CH₂NCH* → CH₂* + HCN* on Al-terminated Ni₂Al₃(101̄1)
functional: rev-vdW-DF2
stretched N-C bond length in the TS geometry (bond breaking): 2.04 Å
transition-state imaginary-mode wavenumber with immobile slab atoms, sign dropped: 361 1/cm
q_Bader(ads) at the TS: -3.13 e
zero-point energy contribution to the forward activation barrier: -0.12 eV